Simulation summary

| crystal | symmetry | system | theory | remark | result |
|---|---|---|---|---|---|
| (110) surface of CuCl | - | reaction Cu* + Cl* + CNCH3(g) → Cu vacancy + CuCl(CNCH3)(g) at a top Cu atom (originally bonded to 3 Cl), in-plane supercell area: 1.60 nm2 | rev-vdW-DF2//r2SCAN+rVV10 | not checked against measurements; the whole slab distorted, so it may not be the real surface | overall reaction energy per atom removed 0.04 eV |
| H–Si(111) (one H on each surface Si) | - | ordered monolayer of the alkene C8H3F5 (Si-H* + R-CH=CH2 → Si-CH2CH2R*, R = pentafluorophenyl), packing density 3.13 molecules/nm², 2 per supercell | rev-vdW-DF2 | - | avg. no. of bonds to substrate 1 per molecule; mean bond length between adsorbate C and surface Si 1.92 Å |
| HfO2:(Y,Ta) in the polar Pca2₁ phase, on 6.25% and 6.25% of cation sites respectively | - | in-plane cell vectors of the polar phase's (001) plane scaled by -2% biaxial strain, own orientation of lowest energy, one special quasi-random Hf28Y2Ta2O64 cell | r²SCAN | not checked against measurements | short lattice constant of the pseudocubic cell 4.941 Å; intermediate edge length of the pseudocubic cell 5.150 Å; longest cell edge in the pseudocubic setting 5.273 Å |
| CH3O adsorbed on Mo(321) with a precoverage of 1.2 C6H6 nm⁻² | - | periodic surface cell of 1.67 square nanometres | optB88-vdW//rev-vdW-DF2 | the same calculation in rev-vdW-DF2 missed its lab check on clean surfaces | formation energy taking CH4(g), H2O(g) and H2(g) as reference states -0.92 eV |
| monoclinic zirconium dioxide | P21/c, No. 14 | defect pair of substitutional La on the Zr site and substitutional N on the O site (LaZr–NO), charge +1, spin 1/2, on the O site with 3 Zr at a mean 2.09 Å, about C1 symmetry, nucleus: N with 1 O at 1.38 Å, 2 Zr at 2.18 to 2.31 Å and 1 La at 2.94 Å, part of the defect and with the most spin | HSE06 | - | p-projected spin magnetization within the atom's PAW sphere 0.516 electrons |
| bond-breaking step that turns adsorbed CH2CNH into adsorbed CH2CN plus hydrogen adatom on Hf/N-terminated HfN(100) | - | - | RPBE//rev-vdW-DF2 | not checked against measurements | surface reaction energy ΔE, each adsorbate in its own cell -0.61 eV |
| copper dialuminide | I4/mcm, No. 140 | interstitial N paired with Mn substituting for Cu, θ-phase, 96 lattice sites per supercell, pair distance 5.69 Å, sharing no host neighbours, N sitting next to 4 Al atoms | PBEsol on rescaled r2SCAN geometries | not checked against measurements; the functionals find different magnetic states | binding energy Eb (positive values indicate an attractive interaction) -0.014 eV |
| 6-atom Mn cluster on Ru(0001) covered by a full monolayer of H in fcc hollow sites | - | unreacted with the surface | RPBE | the same calculation in r2SCAN+rVV10 missed its lab check; a larger cell may hold a lower, longer shape; rests on an intact structure that is metastable against reacting with the surface | flat-lying to heaped or upright conversion energy 0.04 eV |
| amorphous In-Ga-Zn oxide (In:Ga:Zn = 1:4:1) | - | Ga atom (with a share of the trapped electrons; neighbours O at 1.93, 1.95 and 2.14 Å; H at 1.80 Å; nearest metal Ga at 2.47 Å; 1.28 Å from the defect) at an O vacancy holding one H (charge -1; as H on metal; the missing O was bonded to 2 Ga and 1 Zn; nearest metals Ga at 1.3 Å, Ga at 1.7 Å, Zn at 2.1 Å, Ga at 3.0 Å and Ga at 3.5 Å) | LAK ΔSCF on r2SCAN geometries | not checked against measurements; a learned potential made the glass; metals trap two of the electrons, and in HSE06 such forms are almost never as stable as charge +1; without the cell's charged background, about 0.2 eV higher per unit of positive charge | Ga 2p core-level binding energy shift relative to the Ga average in the defect-free film -0.51 eV |
| amorphous Ga2O3 | - | Ga atom (bonded to 5 O; 3.69 Å from the defect) at an O vacancy holding one H (charge -1; as H on metal; the missing O was bonded to 3 Ga; nearest metals Ga at 1.4 Å, Ga at 1.7 Å, Ga at 2.1 Å, Ga at 3.1 Å and Ga at 3.5 Å) | r²SCAN | not checked against measurements; a learned potential made the glass; metals trap two of the electrons; without the cell's charged background, about 0.2 eV higher per unit of positive charge; with the core hole its sign may differ | ΔEB(Ga 1s, initial state) with respect to the pristine-film Ga average -0.16 eV; initial-state Ga 1s core-level binding energy shift relative to the same atom in the defect-free structure -0.06 eV |
| Ir on one top-plane Si site of the Si-terminated hexagonal MoSi2(10-11) surface | - | - | rev-vdW-DF2 | metastable, as a structure with a displaced host atom lies lower | height of Ir relative to the top atomic plane of the clean surface 0.09 Å; Ir displacement from the ideal lattice site 0.23 Å; shortest Ir–Si distance 2.31 Å; shortest Ir–Mo distance 2.65 Å; partial charge on Ir from Bader analysis -0.86 e; largest atomic displacement in the host lattice 0.13 Å |
| a single Ta adatom at an A step (with a square microfacet) of Pt(111) | - | - | transition-state theory on PBEsol | the same calculation in r2SCAN+rVV10 missed its lab check on barriers; the adatom is metastable, as it's lower once it enters or rearranges the surface | intralayer hop rate per path on the terrace, 25 °C 1.3e+10 s⁻¹; intralayer hop rate per path on the terrace, 100 °C 4e+10 s⁻¹; intralayer hop rate per path on the terrace, 250 °C 1.4e+11 s⁻¹ |
| cubic yttria | Ia-3, No. 206 | defect pair of substitutional Hf on the Y site and substitutional N on the O site (HfY–NO), charge-state-specific ground-state geometry | DD-r2SCAN | not checked against measurements | P_min (q = 0), lowest principal value of the elastic dipole tensor Pij (P > 0 for expansion) -7.3 eV; intermediate eigenvalue of the elastic dipole tensor in charge state 0 (positive for lattice expansion) -6.7 eV; highest principal component of the elastic dipole tensor, P_max (charge state 0, positive for expansion of the host) -2.8 eV |
| amorphous indium gallium oxide with an atomic In:Ga ratio of 1:2 | - | O atom (of a hydroxyl; neighbours Ga at 1.89 Å (which has 5 O), Ga at 1.94 Å (4 O); H at 0.984 Å; 0.98 Å from the defect) at an O vacancy holding two H (charge +2; as one H on metal and a hydroxyl; the missing O was bonded to 3 Ga; nearest metals Ga at 2.0 Å, Ga at 2.1 Å, Ga at 2.3 Å, Ga at 2.8 Å and Ga at 3.1 Å) | r²SCAN | not checked against measurements; a learned potential made the glass; without the cell's charged background, about 0.2 eV higher per unit of positive charge; with the core hole its sign may differ | ΔEB(O 1s, initial state) with respect to the pristine-film O average 0.71 eV; initial-state O 1s core-level binding energy shift relative to the same atom in the defect-free structure 0.67 eV |
| Al2SiO5 (amorphous) | - | reaction Si-O + H2 → Si-H + H-O of one molecule with one Si-O bond, at one 1.57 Å bond between the attacked Si (bonded to 4 O) and the leaving O (bonded to 1 Si and 1 Al, bond angle 147°), selected for its low transition state | r2SCAN+rVV10 | a learned potential made the glass; other bonds change too; the highest of 2 saddles; rough, as the saddle's unstable mode wasn't resolved; the attacked bond doesn't fully break | zero-point energy correction to the transition-state energy relative to the free gas and the empty glass 0.15 eV |
| theta-aluminum oxide | - | defect pair of substitutional Hf on the Al site and a H interstitial defect (Hf_Al–H_i), charge +1, spin 1/2, on the Al site with 6 O at a mean 1.93 Å, about Cs symmetry, nucleus: Al with 6 O at 1.82 to 2.02 Å, 4.09 Å from the atom with the most spin, mean of 2 alike | DD-PBE0 on HSE06 geometries | this charge is never the stable one; the isotropic part lacks core polarization | ²⁷Al Fermi contact coupling A_iso 41.5 MHz; b(²⁷Al) = (A∥ − A_iso)/2 1.85 MHz |
| the gas-phase dissociation MoCl5(NiPr2) → MoCl4(NiPr2) + Cl | - | - | r2SCAN-D4//ωB97X-D3(BJ) | not checked against measurements | bond cleavage energy at 0 K 1.26 eV |
| F-covered monoclinic HfO2(-111), 18.3 F atoms/nm² | - | ligand transfer F* + AlCl(CH3)2 → CH3* + AlFCl(CH3), which hands CH3 to a top Hf atom (originally bonded to 5 F and 3 O; already with 1 CH3 in place of as many F), in-plane supercell area: 1.31 nm2 | RPBE//r2SCAN+rVV10 | r2SCAN+rVV10 missed its lab check on barriers; a higher saddle may lie on the way; a lower path may exist; a surface atom is also pulled from its site; the barrier may be largely the molecule's release from another site; the starting surface has a lower form; the surface is metastable, as it has a lower form | E(TS) − E(adsorbed state) 0.46 eV; TS energy relative to separated reactants 0.43 eV; reverse activation energy from the adsorbed products 1.44 eV |
| diffusion of the pair of substitutional Cl and a vacancy on Si sites along the (112)[1-10] symmetric tilt grain boundary in C11b WSi2 | - | - | RPBE | not checked against measurements | migration barrier Em, [1-10] direction 1.80 eV; migration barrier Em, [11-1] direction 2.70 eV; minimum migration barrier over directions, relative to the bulk value 0.44 eV; migration barrier in the easiest direction minus the bulk's, plus the segregation energy -1.79 eV |
| amorphous oxide with a metal composition of In:Ga:Zn = 1:1:4 | - | H atom (of a hydroxyl; nearest O at 0.995 and 1.67 Å; its O has Zn at 2.03 Å (which has 4 O), Zn at 2.12 Å (5 O), In at 2.14 Å (5 O)) at interstitial H (charge +1; as a hydroxyl; nearest metals Zn at 2.4 Å, Zn at 2.4 Å, Zn at 2.4 Å, Zn at 2.6 Å and In at 2.7 Å) | LAK on r2SCAN geometries | such values missed their lab check, which had only other elements; a learned potential made the glass; includes a lasting rearrangement of the glass | ²H C_Q 0.199 MHz; ηQ 0.05 |
| amorphous Si3N4 with NH2 and NH surface densities of 4.3 and 4.3 nm⁻² | - | etch step (*N)2(*NH)Si(OH) + H2O(g) + H2O(g) → (*N)2Si(OH)2···*NH2 + H2O(g) (H2O adding across the Si-N back bond (to *NH), with a second H2O as the proton's relay), initial d(Si–O) = 1.64 Å and d(Si–N) = 1.71, 1.79, 1.86 Å at the reacting Si, cell area 1.16 nm² | RPBE//r2SCAN+rVV10 | r2SCAN+rVV10 missed its lab check on barriers; a lower path may exist; its edge-sharing tetrahedra may be unusually reactive; one patch of a glass that a learned potential made; one site of one small amorphous model; other bonds change too; the surface is metastable, as it has a lower form | E_act (adsorbed reactants → TS) 1.86 eV; barrier height relative to the separated reactants 1.33 eV; reverse activation energy relative to the adsorbed products 3.64 eV |
| ScAl intermetallic | Pm-3m, No. 221 | argon trapped by the aluminum vacancy, Ar coordinated by 8 Sc and 1 Al | PBEsol on rescaled r2SCAN geometries | not checked against measurements | binding energy Eb between the vacancy and the Ar interstitial (zero-point vibrations omitted, positive if binding is favourable) 3.27 eV; Eb(Ar–vacancy) for interstitial Ar (positive = bound, incl. r²SCAN ZPE) 3.29 eV |
| α-cristobalite SiO2(101) with a single-silanol density of 4.9 nm⁻² | - | reaction O-AlMe2* + MeNH2 → O-AlMe(NHMe)* + CH4 (co-reactant's ligand exchange; following O-H* + AlMe3 → O-AlMe2* + CH4; the grafted Al is bonded to one O and one OH of the surface), computational cell spanning 1.63 nm^2 | transition-state theory on r2SCAN+rVV10 | this method missed its lab check on barriers | lg(k/s⁻¹) for passage over the barrier from the adsorbed state at 100 °C 1.7; lg(k/s⁻¹) for passage over the barrier from the adsorbed state at 200 °C 3.8; lg(k/s⁻¹) for passage over the barrier from the adsorbed state at 300 °C 5.2; lg(k/s⁻¹) for passage over the barrier from the adsorbed state at 400 °C 6.2 |
| the reaction OH* → H* + O* on Al/Ru-terminated RuAl(110) | - | - | harmonic transition-state theory on RPBE//rev-vdW-DF2 | - | log10 k_fwd (s⁻¹) at 200 °C 4.9; log10 k_fwd (s⁻¹) at 300 °C 6.3; log10 k_fwd (s⁻¹) at 400 °C 7.2; lg(k_rev/s⁻¹) at 300 °C, site-normalised, unit coverages 1.4 |
| amorphous indium zinc oxide with an atomic In:Zn ratio of 2:1 | - | O atom (neighbours In at 2.08 Å (which has 5 O), In at 2.18 Å (5 O), In at 2.24 Å (6 O), In at 2.53 Å (6 O); 1.98 Å from the defect) at an O vacancy (charge +2; the missing O was bonded to 3 In; nearest metals In at 2.0 Å, In at 2.0 Å, In at 2.2 Å, In at 3.4 Å and In at 3.4 Å), convolved with a 1 eV broadening function, energies calibrated on the observed peak of ZnO | r2SCAN with half a core hole | such values missed their lab check; a learned potential made the glass | O K-edge XANES onset energy at σ = 0.25 Mb 531.06 eV; centre of gravity of the oxygen K-edge X-ray absorption spectrum over 528–548 eV 538.00 eV; energy of the 1st of 4 peaks in the oxygen K-edge X-ray absorption spectrum 533.0 eV; O K-edge absorption peak energy (2nd of 4 peaks) 536.4 eV; E_peak (O K-edge absorption, peak 3 of 4) 540.4 eV; energy of the 4th of 4 peaks in the oxygen K-edge X-ray absorption spectrum 545.4 eV |
| a-In2O3 | - | hydroxyl's O at interstitial H (charge -1; with two electrons trapped on metals) | LAK ΔSCF on r2SCAN geometries | a learned potential made the glass; without the cell's charged background, about 0.2 eV higher per unit of positive charge; most sites may ionize in a larger cell; some sites aren't minima in HSE06; most sites include a lasting rearrangement of the glass; most sites are probably less stable than at charge +1 | O 1s core-level shift (CLS) averaged over 35 sites and referenced to the mean O binding energy in the defect-free film 1.35 eV; XPS binding-energy shift of O 1s from the oxygen average in the defect-free film (lowest value among 35 sites) 0.56 eV; highest O 1s core-level shift among 35 sites, relative to the mean O 1s binding energy of the defect-free film 2.09 eV; mean O 1s core-level binding-energy shift over the 4 sites bonded to 2 In (relative to the O mean in the defect-free film) 1.32 eV; mean O 1s core-level binding-energy shift over the 30 sites bonded to 3 In (relative to the O mean in the defect-free film) 1.36 eV |
| (010) surface of YF3 | - | reaction Y* + 3 F* + CO(g) → Y vacancy + YF3(CO)(g) at a top Y atom (originally bonded to 8 F), in-plane supercell area: 1.66 nm2 | ωB97M-V//r2SCAN+rVV10 | not checked against measurements | overall reaction energy per atom removed 6.16 eV |
| lone O2 molecule on pristine, unsupported monolayer InSe | - | - | HSE06-D3(BJ) on r2SCAN+rVV10 geometries | r2SCAN+rVV10 missed its lab check on the few such cases measured; bonds of the sheet break open; one such state, which may not be the lowest | energy of the dissociated, chemisorbed fragments relative to the free molecule -3.19 eV |
| amorphous InGaZnO4 of low density (5.53 g/cm³) | - | In atom (bonded to 5 O; 3.69 Å from the defect) at two interstitial H from a split H2 (charge 0; as one H on metal and a hydroxyl; the metals nearest to either H are Zn at 1.7 Å, Zn at 1.7 Å, Zn at 2.3 Å, Ga at 2.4 Å and Ga at 2.6 Å) | r²SCAN | not checked against measurements; a learned potential made the glass; with the core hole its sign may differ | ΔEB(In 1s, initial state) with respect to the pristine-film In average -0.14 eV; initial-state In 1s core-level binding energy shift relative to the same atom in the defect-free structure 0.01 eV |
| bare Ir(111) | - | band of the antisymmetric Ti-N stretch of N bonded to two C, Ir and Ti (mixed with the skeletal bend at N bonded to two C, Ir and Ti; one mode per cell) at the reacting site after the step Ti(NMe2)4 → Ti(NMe2)3* + NMe2*, 1.0 nm² cell | rev-vdW-DF2 | the product may have lower forms | mean internuclear distance r of the bonds taking part in the stretch 2.041 Å |
| gas-phase dissociative electron attachment e⁻ + TiCl3(Me-amd) → TiCl3 + Me-amd⁻ | - | Me-amd: N,N'-dimethylacetamidinato | r2SCAN-D4//ωB97X-D3(BJ) | not checked against measurements | thermodynamic energy threshold E_thr at 0 K 2.07 eV |
| H/AlN(0001), with the reaction site excluded from the H coverage | - | reaction AlCH3(g) + NH2* → NH(AlH(CH3))* (insertion in a surface bond) at a surface Al atom, θ_H = 0.75 ML, neighbouring Al site occupied by H, cell area 1.00 nm² | HSE06-D3(BJ)//r2SCAN+rVV10 | not checked against measurements; a lower path may exist; the path was followed in a higher electronic state; the surface has already gained unpaired spins; the surface rearranged as it relaxed | barrier height referenced to the adsorbed state 0.79 eV |